Calculated properties

(2×1)-reconstructed Si(100) with one H on every dimer atom after H→Br exchange of 5.1 per nm², removal of one surface atom as SiBr4(g), 1.18 nm² cell; rev-vdW-DF2//r²SCAN+rVV10 (remark: not checked against measurements; an upper bound); E_rem, lowest value among the sites found, any ligands sourced from the surface: 5.84 eV
LuIrSn (space group P-62m), r2SCAN structure; r²SCAN + Boltzmann transport with a constant mean free path (remark: not checked against measurements); transverse ordinary magnetoresistance Δρ/ρ_0 (three-axis mean, B × mean free path = 100 T·nm): 1.5 %; transverse ordinary magnetoresistance Δρ/ρ_0 (three-axis mean, B × mean free path = 1000 T·nm): 33 %; longitudinal Lorentz-force magnetoresistance Δρ/ρ_0 (three-axis mean, B × mean free path = 100 T nm): 0.73 %; longitudinal Lorentz-force magnetoresistance Δρ/ρ_0 (three-axis mean, B × mean free path = 1000 T nm): 14 %
H atom transfer from adsorbed PH₃ to the Al-terminated θ-CuAl₂(001) surface, leaving PH₂*; RPBE//rev-vdW-DF2; activation barrier relative to the adsorbed reactant: 0.61 eV; E_TS − E(gas-phase reactant): 0.44 eV
electron-impact fragmentation of InCl₃(NH₃) gas into the cation InCl₂(NH₃)⁺ and the atomic anion Cl⁻; CCSD(T)//ωB97X-D3(BJ) (remark: not checked against measurements); thermodynamic energy threshold E_thr at 0 K: 7.48 eV
ZnInGaO₄ (space group R3m), substitutional Sn on the In site (SnIn), ordered model, charge +1, no free-carrier scattering, 1e20 defects/cm³; HSE06 (partly with r²SCAN force constants) + T-matrix and Boltzmann transport (remark: the same calculation in r2SCAN missed its lab check on dopants that give free carriers; the defect's scattering is probably a little low; the real, disordered material conducts heat much less well); avg. phonon-defect relaxation rate 1/τ_def (f = 0.5 THz): 0.0026 ns⁻¹; avg. phonon-defect relaxation rate 1/τ_def (f = 1 THz): 0.035 ns⁻¹; avg. phonon-defect relaxation rate 1/τ_def (f = 1.5 THz): 0.15 ns⁻¹; avg. phonon-defect relaxation rate 1/τ_def (f = 2 THz): 0.43 ns⁻¹; avg. phonon-defect relaxation rate 1/τ_def (f = 3 THz): 34 ns⁻¹; avg. phonon-defect relaxation rate 1/τ_def (f = 4 THz): 13 ns⁻¹
aqueous-phase Si–C scission by NH₂O⁻ in the Si(OH)₃-CH₂SiH₃ cluster model of SiC or SiCO, 3 further explicit waters, etchant at 1 mol/L, associative path; r²SCAN-D4/SMD//B3LYP-D4 (remark: this method missed its lab check); relative Gibbs energy of the pre-reactive complex (25 °C, separated reactants as zero): -28.3 kJ mol⁻¹; Gibbs free energy of the first transition state (Si-O bond formation) relative to the separated reactants at 25 °C: 18.7 kJ mol⁻¹; ΔG(INT) vs. separated reactants (adduct, 25 °C): 13.8 kJ mol⁻¹; ΔG of TS2 vs. separated reactants (Si–C cleavage + H transfer, 25 °C): 98.0 kJ mol⁻¹; ΔG_PC relative to isolated reactants (T = 25 °C): -91.7 kJ mol⁻¹
reaction Ni(EtCp)2(g) + 3 Al(N(CH3)2)3(g) → NiAl3(s) + 2 cyclo[C(CHCH3)CHCHCHCH](g) + 9 CH3NCH2(g) + 11/2 H2(g); rev-vdW-DF2 (remark: this method missed its lab check, putting depositions too far uphill); electronic reaction energy ΔE_r: 12.81 eV; ΔG_rxn (200 °C, each gas at 1 bar): 2.01 eV; ΔG_rxn (300 °C, each gas at 1 bar): 0.14 eV; ΔG_rxn (400 °C, each gas at 1 bar): -1.73 eV
gas-phase dissociation GeMe3Br⁺ → GeMe3⁺ + Br; ωB97M-V//ωB97X-D3(BJ) (remark: not checked against measurements); energy of dissociation at 0 K: 0.59 eV
intermediate formed when AlCl₃ undergoes gas-phase ligand exchange with AlH(CH₃)₂ to yield AlHCl₂ and Al(CH₃)₂Cl, singlet, with both the old and the new bonds; ωB97X-D3(BJ); length of the Al–Cl bond that is cleaved in the reaction: 2.23 Å; Al-Cl Mayer bond order (bond broken by the reaction): 0.74; length of the Al–H bond that is cleaved in the reaction: 1.76 Å; Al-H Mayer bond order (bond broken by the reaction): 0.41; d(Al–H) for the bond formed by the reaction: 1.67 Å; Al–H Mayer BO (bond made in the reaction): 0.53
*MoO(CH₃)Cl → *MoO(CH₃) + *Cl over Mo(110); harmonic transition-state theory on RPBE//rev-vdW-DF2; log10 of the forward rate constant in s⁻¹ at 200 °C: 12.9; log10 of the forward rate constant in s⁻¹ at 300 °C: 13.0; log10 of the forward rate constant in s⁻¹ at 400 °C: 13.1; base-10 logarithm of the per-site reverse rate constant in s⁻¹ at 300 °C and unit coverages: 8.3
SiClN(CH₃)₂(ads) → SiN(CH₃)₂(ads) + Cl(ads) on Ni-terminated δ-Ni₂Si(100) (axes b < a < c); rev-vdW-DF2 (remark: this method missed its lab check); activation barrier relative to the adsorbed reactant: 0.37 eV
wurtzite ZnO (space group P6₃mc), N–N complex (NO–NO), in its lowest form at each charge; HSE (remark: not checked against measurements); relaxation volume for q = +2, E_F at the VBM: 14.3 Å^3; relaxation volume (charge state +2, electron reservoir at the CBM): 19.5 Å^3; strain derivative of the defect formation energy, dE_f/dε, for biaxial tension in the (001) plane, q = +2, E_F at the VBM: -168 meV/%; strain derivative of the defect formation energy for uniaxial stress along [100] (tensile strain positive), charge state +2, E_F at the VBM, minimum over defect orientations: -50 meV/%; max ∂E_form/∂ε for [100] uniaxial stress, tension positive, maximum taken over orientations, charge state q = +2, ε_F = VBM: -45 meV/%
decomposition of adsorbed RuO₃(OH) to adsorbed RuO₃ and adsorbed OH on the Ru(0001) surface; harmonic transition-state theory on RPBE//rev-vdW-DF2; log10 of the forward rate constant in s⁻¹ at 200 °C: 13.0; log10 of the forward rate constant in s⁻¹ at 300 °C: 13.1; log10 of the forward rate constant in s⁻¹ at 400 °C: 13.1; base-10 logarithm of the per-site reverse rate constant in s⁻¹ at 300 °C and unit coverages: 6.3
an isolated pair of neutral Zn and Zr atoms, lowest electronic state found; scalar-relativistic r²SCAN; E_HOMO at R = 1.3 Å: -3.47 eV; E_HOMO at R = 1.4 Å: -3.66 eV; E_HOMO at R = 1.5 Å: -3.83 eV; E_HOMO at R = 1.6 Å: -3.81 eV; E_HOMO at R = 1.8 Å: -3.80 eV; E_HOMO at R = 2 Å: -3.77 eV
O interstitial in amorphous In-Ga-O (In:Ga = 2:1), at a site where it rests at charge 0 as a peroxide ion, with O bonded to Ga at 2.03 Å, In at 2.17 Å, In at 2.58 Å, and O bonded to Ga at 2.13 Å, In at 2.23 Å, Fermi level at the conduction band minimum, against ½O2; r²SCAN (remark: a learned potential made the glass; not checked against measurements, and a related check on crystals missed; one site in one model); formation energy in charge state 0: 0.58 eV; formation energy in charge state -2: -0.16 eV
rutile TiO₂, interstitial Cl atom (Clᵢ); r²SCAN (remark: the guest may have taken a host atom's site); Q_Bader(Cl), q = +1: -0.57 e; Q_Bader(Cl), q = -1: -0.60 e
hydroxylated monoclinic ZrO2(-111), with 4.5 bridging OH per nm², after adsorbing 4.5 HCl per nm², 1.33 nm² cell; HSE06//r²SCAN+rVV10 (remark: a rebuilt layer, which a real surface needn't reach); HOMO level of the slab relative to vacuum: -8.30 eV; CBM of the slab vs. vacuum: -3.44 eV
magnesium–tungsten neutral-atom pair in isolation, lowest electronic state found, relative to the separate atoms; scalar-relativistic r²SCAN (remark: not checked against measurements; lacks spin-orbit coupling, which matters here); pair interaction energy at an interatomic distance of 0.9 Å: 164.9 eV; pair interaction energy at an interatomic distance of 1 Å: 108.6 eV; pair interaction energy at an interatomic distance of 1.1 Å: 72.04 eV; pair interaction energy at an interatomic distance of 1.2 Å: 47.53 eV; pair interaction energy at an interatomic distance of 1.3 Å: 31.63 eV; pair interaction energy at an interatomic distance of 1.4 Å: 21.55 eV
xenon–tungsten neutral-atom pair in isolation, lowest electronic state found, relative to the separate atoms; scalar-relativistic PBE0 (remark: not checked against measurements); pair interaction energy at an interatomic distance of 0.4 Å: 8529.4 eV; pair interaction energy at an interatomic distance of 0.45 Å: 5905.3 eV; pair interaction energy at an interatomic distance of 0.5 Å: 4228.9 eV; pair interaction energy at an interatomic distance of 0.6 Å: 2329.0 eV; pair interaction energy at an interatomic distance of 0.7 Å: 1341.0 eV; pair interaction energy at an interatomic distance of 0.8 Å: 798.6 eV
[GeF₃(OH)(H₂O)₂](aq) + HF(aq) = [GeF₄(H₂O)₂](aq) + H₂O; r²SCAN-D4/SMD//B3LYP-D4 with 12 explicit outer waters (remark: not checked against measurements, and ωB97M-V/SMD's mean absolute error on binding constants is 1.8 log units); decimal logarithm of the equilibrium constant K at 25 °C: 5.0
amorphous mixed oxide of indium, gallium and zinc in the atomic proportions 5:1:6, O atom (bonded to 1 In, 1 Ga and 2 Zn; 3.08 Å from the defect) at interstitial H (charge +1; as a hydroxyl; nearest metals Zn at 2.6 Å, Zn at 2.6 Å, In at 2.6 Å, Zn at 2.8 Å and Zn at 2.8 Å); r²SCAN (remark: such values missed their lab check; a learned potential made the glass; includes a lasting rearrangement of the glass); C_Q(¹⁷O): -2.35 MHz; electric-field-gradient (EFG) asymmetry η: 0.76
amorphous mixed oxide of indium, gallium and zinc in the atomic proportions 1:1:4, O atom (neighbours Ga at 1.82 Å (which has 4 O), Zn at 1.96 Å (4 O), Zn at 1.98 Å (4 O)), defect-free, quenched sample 1, 1 eV broadening, energy scale calibrated to ZnO's measured peak; r²SCAN with half a core hole (remark: such values missed their lab check; a learned potential made the glass); O K-edge onset energy (σ = 0.25 Mb): 532.11 eV; O K-edge XAS centroid (528–548 eV): 538.74 eV; position of the 1st of 3 absorption peaks at the O K edge: 534.9 eV; energy position of oxygen K-edge XANES peak 2 of 3: 537.5 eV; energy of the 3rd of 3 peaks in the O K-edge XAS spectrum: 543.1 eV
CdSe (space group P6₃mc), intrinsic I_2 fault on the (0001) plane, repeated every 50 Å; TASK on r²SCAN geometries (remark: not checked against measurements); calculated band gap reduction: 0.021 eV; valence band edge shift with respect to the perfect crystal: 0.004 eV; conduction band offset relative to the perfect crystal (positive upward): -0.017 eV
near-interface oxygen vacancy in a-HfO₂/a-SiO₂, 5.5 Å into the amorphous HfO2 from interface 1, total charge 0, reaction: the O vacancy + H2 → 2 H on its cations; r²SCAN+rVV10 + transition-state theory with a kT/h prefactor (remark: one path at one site in one model; not checked against measurements); base-10 logarithm of the reverse rate constant (s⁻¹) including zero-point energy at 125 °C: -15.0; base-10 logarithm of the reverse rate constant (s⁻¹) including zero-point energy at 400 °C: -3.4
third transition state in the aqueous cleavage of the Si-O bond of Si(OH)F2-OSiH3 (a cluster model of SiO2) by water (helped by H2PO4⁻), 3 further explicit waters, etchant at 1 mol/L, associative path; at this point: H transfer; B3LYP-D4/C-PCM; Si–O distance to the leaving group: 1.873 Å; magnitude of the imaginary frequency ν‡: 533 cm^-1
MgO(100) from a bare start, with 11.4 O per nm² substituted, each by 2 F, removal of one surface atom as MgF2(g), 1.41 nm² cell; RPBE//r²SCAN+rVV10 (remark: not checked against measurements; a rebuilt layer, which a real surface needn't reach; an upper bound; the slab may be too thin); E_rem, lowest value among the sites found, any ligands sourced from the surface: 4.27 eV
amorphous mixed oxide of indium, gallium and zinc in the atomic proportions 4:1:1, Ga atom (bonded to 4 O and 1 H; to 4 O without the defect; 1.74 Å from the defect) at interstitial H (charge -1; as H on metal; nearest metals Zn at 1.7 Å, Ga at 1.7 Å, Zn at 2.3 Å, Zn at 2.7 Å and Ga at 3.1 Å); HSE06 on r²SCAN geometries (remark: such values missed their lab check; a learned potential made the glass; usually not the lowest form at this charge; the sign means little, as η is near 1); nuclear quadrupole coupling constant C_Q of ⁷¹Ga: -7.6 MHz
bare NiAl(110), F atom (bonded to C; one of 2 alike) of intact adsorbed CF2, coverage 1.08 per nm²; RPBE ΔSCF on r²SCAN+rVV10 geometries (remark: its lab check passed, but had no case like this; at best metastable, as a reacted form is lower); E_B(F 1s) (E_F = 0, calibrated to one experimental line): 686.76 eV
tricarbonyl(1,3-cyclohexadiene)ruthenium adsorbed on W(110), with half a layer of O in threefold hollows (2×1), coverage 0.88 per nm², intact; rev-vdW-DF2 (remark: not checked against measurements; a bond of the surface opens); energy of adsorption, negative when adsorption is favorable: -2.20 eV
polar orthorhombic (Pca21) Hf₀.₅Zr₀.₅O₂ with Si on 6.25% of the cation sites, clamped to the polar phase's (111) plane at 0% biaxial strain, in its own lowest orientation, one quasi-random Hf15Zr15Si2O64 cell; GGA-PBEsol (remark: not checked against measurements); energy relative to the polar orthorhombic Pca2_1 film: 0.0 meV per formula unit
tetragonal PbTiO₃ with Al replacing Ti at a head-to-tail 90° (101) domain wall, charge -1, defect at (0.5, 0.5, 0.5) of the non-polar parent's cell, one defect per 89 Å² of wall; LDA on r²SCAN+rVV10 geometries (remark: not checked against measurements; the periodic cell distorts the wall's potential step; uncorrected for its images' field, which can attract the wall); domain-wall binding energy of the defect (positive = bound): 0.116 eV; absolute value of the defect energy difference between the two domains: 0.006 eV
t-Hf₀.₅Zr₀.₅O₂ (100) slab in vacuum (P42/nmc, 7 cation layers), indexed on a 3.6 × 3.6 × 5.2 Å cell, Hf and Zr in alternate planes, bare; one-shot HSE06 on r²SCAN+rVV10 orbitals and geometries (remark: not checked against measurements); ΔE_bulk of the parent phase relative to the m-phase (P21/c): 125.5 meV per cation